Calculated properties

hydroxyl-covered (0001) face of alpha-Al2O3 with 15.3 bridged OH groups/nm², band of the Al-O stretch of OH bonded to two Al and Hf (one mode per cell) at the reacting site before the step O-H* + O-Hf(OH)3* → (O)2Hf(OH)2* + H2O (earlier: HfCl4 binds at O-H and loses Cl as HCl, then H2O replaces the grafted group's Cl with OH, releasing HCl (three times)), cell area 1.4 nm² by GGA-PBEsol (remark: not checked against measurements; less sure, as it couples to atoms that were held) → infrared intensity (per cell, field normal to the surface) 18 km/mol
cassiterite (O2Sn), (In_Sn–F_O) defect complex, charge +1, spin 1/2, about Cs symmetry, nucleus: Sn with 6 O at 2.04 to 2.09 Å, 4.79 Å from the atom with the most spin, mean of 2 alike by HSE → net spin on the atom (in its Voronoi cell) 0.000 electrons, net d spin on the atom (in its PAW sphere) 0.001 electrons
reaction AlCl3* → AlCl2* + Cl* on Al-terminated θ-CuAl2(001) precovered with 2.2 hfac per nm², 1.83 nm² cell, hfac: hexafluoroacetylacetonate by harmonic transition-state theory on optB88-vdW//rev-vdW-DF2 (remark: the same calculation in rev-vdW-DF2 missed its lab check on clean surfaces' barriers; the layer rearranges into a lower form than its reference; the surface itself rearranges; counts from the reactant's rearranged layer; the search may have missed a lower arrangement of the layer; may be too fast, as any rise to the separated fragments isn't counted) → log10 of the forward rate constant in s⁻¹ (200 °C) 9.8, log10 of the forward rate constant in s⁻¹ (300 °C) 10.3, log10 of the forward rate constant in s⁻¹ (400 °C) 10.7
Si3N4 on the polar faces of GaN, Ga atom (bonded to 3 N at 1.95 to 1.99 Å and 1 Ga at 2.84 Å; 1.9 Å from the defect's centre; 6.0 Å into the GaN from the interface at the Ga face (0001) of GaN) at an N vacancy (charge 0; spin moment 1 μB; 6.0 Å into the GaN from the interface at the N face (000-1) of GaN) in a stack by r2SCAN ΔSCF on HSE06 geometries (remark: atoms' shifts narrowly missed their lab check; one small model of the interface; the mean of any spin-split line) → core-level Ga 2p binding-energy shift (relative to the same atom without the defect) -0.29 eV
reaction MoO2I2* + H* → MoO2I* + HI* on Mo(321) precovered with 10.8 H per nm², surface cell area 1.11 nm² by RPBE//rev-vdW-DF2 (remark: the layer rearranges into a higher form than its reference, and a lower one may exist; the path's real top is probably higher; only an estimate, as no saddle converged; the clean surface's value is doubtful) → energy of the transition state less that on the clean surface, both relative to the gas 2.64 eV
a Si vacancy near the interface of Al2O3 on 4H-SiC(0001), 0.8 Å into the 4H-SiC from interface 1, the Si face, (0001), of 4H-SiC against Al2O3, at a site bonded to 3 C + 1 O by HSE (remark: one site in one model; a metastable level; the defect moves or rebonds away from this site; not converged with the cell's size; this method missed its lab check) → vertical level above valence band of 4H-SiC (charge -3 to -4) 1.91 eV, relaxation energy after the vertical transition (charge -3 to -4) 0.54 eV, vertical level above valence band of 4H-SiC (charge -4 to -3) 0.96 eV, relaxation energy after the vertical transition (charge -4 to -3) 0.41 eV, mass-weighted displacement ΔQ between the charge states (-3/-4) 1.4 amu^½ Å
amorphous InZnO_x (In/Zn = 1/3), Zn atom (bonded to 5 O; to 4 O without the defect; 3.95 Å from the defect) at an O vacancy holding one H (charge +1; as H on metal; the missing O was bonded to 1 In and 3 Zn; nearest metals In at 1.8 Å, Zn at 2.1 Å, Zn at 2.2 Å, Zn at 2.2 Å and In at 3.3 Å) by r²SCAN (remark: such values missed their lab check; a learned potential made the glass) → quadrupole coupling C_Q of ⁶⁷Zn -21.3 MHz, field-gradient asymmetry η 0.71
AlN, (V_Al–C_N) defect complex, net magnetization 1 μB (q = +3), 0 μB (q = +2) by DD-r2SCAN (remark: it has rearranged away from the named sites; the same atoms are lower as another defect; an unsure charge correction; such values missed their lab check) → relaxation energy (charge +3, from the geometry of charge +2) 0.98 eV, Huang Rhys factor (charge +3, from the geometry of charge +2) 21, effective phonon energy (charge +3, along the +3/+2 configuration coordinate) 40 meV, relaxation energy (charge +2, from the geometry of charge +3) 1.25 eV, Huang Rhys factor (charge +2, from the geometry of charge +3) 24, effective phonon energy (charge +2, along the +3/+2 configuration coordinate) 48 meV